r2SCAN+rVV10 run on LiRaF3 (P63/mmc) finished: calculated band gap = 8.07 eV
DD-RSH-CAM with spin-orbit coupling run on tetragonal Li4AgCl5 (lithium silver chloride) (I4/mmm) finished: calculated band gap = 5.47 eV
DFT-r2SCAN run on monoclinic Sc2Ti2O7 (scandium titanium oxide) (C2/m) finished: calculated band gap = 2.46 eV
DFT-PBE run on monoclinic YCCl (C2/m) finished: calculated band gap = 0.00 eV; vs experimental value: band gap 0 eV (a metal, no gap)
DFT-r2SCAN run on cubic Na5Li4NS3 (P-43m) finished: calculated band gap = 2.29 eV
DFT-HSE06 run on monoclinic As2P2S4 (P2_1/c) finished: calculated band gap = 2.90 eV
DFT-r2SCAN run on skutterudite iridium triphosphide (Im-3) finished: calculated band gap = 0.31 eV
DFT-HSE06 run on orthorhombic KH2BrCl2 (Imm2) finished: calculated band gap = 6.23 eV
DFT-HSE06 run on monoclinic SrMg2In2N4 (strontium magnesium indium nitride) (Cm) finished: calculated band gap = 1.68 eV
DFT-r2SCAN run on cubic Ta2ReRu intermetallic (Fm-3m) finished: calculated band gap = 0.00 eV
DFT-r2SCAN run on monoclinic KY(TeO3)2 (P2_1/c) finished: calculated band gap = 3.96 eV
DFT-HSE06 run on orthorhombic zinc orthotitanate (Imma) finished: calculated band gap = 3.27 eV; vs experimental value: Zn2TiO4 (cubic inverse spinel, Fd-3m): optical gap 3.44 eV (direct Tauc plot, phase assigned within multiphase powder, diffuse reflectance Tauc plot)
DFT-r2SCAN run on hexagonal NbMnSi (niobium manganese silicide) (P-62m) finished: calculated band gap = 0.00 eV
DD-r2SCANH with spin-orbit coupling run on monoclinic CaY2Se4 (calcium yttrium selenide) (P2/m) finished: calculated band gap = 2.31 eV
DFT-r2SCAN run on orthorhombic Ag2SrSiTe4 (I222) finished: calculated band gap = 0.00 eV
DFT-HSE06 run on monoclinic CsHBr4 (Cm) finished: calculated band gap = 3.39 eV